amorphous Al2O3 with 7.2 OH per nm², reaction phenol → OPh* + H* (by O-H scission), 1.11 nm² cell
functional: rev-vdW-DF2//r2SCAN+rVV10
remark: r2SCAN+rVV10 missed its lab check on barriers; a lower path may exist; includes a surface proton's move; one patch of a glass that a learned potential made; the slab has a lower form
energy barrier with respect to the adsorbed state: 0.75 eV

hydroxylated monoclinic HfO2(-111), with 2.3 terminal OH and 2.3 bridging OH per nm², reaction O-H* + AlCl3 → O-AlCl2* + HCl (first ligand exchange), 1.31 nm² cell
functional: HSE06-D3(BJ)//r2SCAN+rVV10
remark: r2SCAN+rVV10 missed its lab check on barriers; other bonds change too; the saddle covers only part of the step; the saddle may be that of another motion
activation barrier (from the start of the path): 0.01 eV
transition-state energy relative to the separated reactants: -2.29 eV
overall barrier height including desorption, max(Ej − Ei) over all states i and later states j: 1.40 eV

mono-H-terminated Si(111), one H per top-layer Si, etch step (*Si)3SiH + HBr(g) → (*Si)3SiBr + H2(g) (HBr replacing H), 1.15 nm² slab cell
functional: ωB97M-V//r2SCAN+rVV10 with a CCSD(T) cluster correction
remark: r2SCAN+rVV10 missed its lab check on barriers
reaction barrier with respect to the adsorbed reactant: 1.48 eV
transition-state energy relative to the separated reactants: 1.35 eV
reverse barrier height referenced to the adsorbed products: 2.32 eV
highest overall barrier between any state and a later state, with the desorption step counted: 1.48 eV

amorphous SiO2 with an OH coverage of 4.1 nm⁻², etch step (*O)2Si(OH)2 + HCl(g) → (*O)2SiCl(OH) + H2O(g) (HCl replacing OH), site with one Si atom initially bonded to four O atoms (1.60, 1.63, 1.64, 1.64 Å), 1.45 nm² surface cell
functional: ωB97M-V//r2SCAN+rVV10 with a CCSD(T) cluster correction
remark: r2SCAN+rVV10 missed its lab check on barriers; one patch of a glass that a learned potential made; one site of one small amorphous model; the surface is metastable, as it has a lower form
reaction barrier with respect to the adsorbed reactant: 0.89 eV
transition-state energy relative to the separated reactants: 0.60 eV
reverse barrier height referenced to the adsorbed products: 0.37 eV